First-principles data

CH₃F on an initially clean (010) face of NiSi, orthorhombic Pnma cell, shortest axis b, molecular adsorption, coverage 0.89 nm⁻² / r2SCAN+rVV10 (remark: the thin slab distorts; the surface is metastable, as it has a lower form) / shortest bond from adsorbate F to surface Ni 2.30 angstrom / largest C-F bond length change upon adsorption 0.026 angstrom / largest C-H bond length change upon adsorption -0.002 angstrom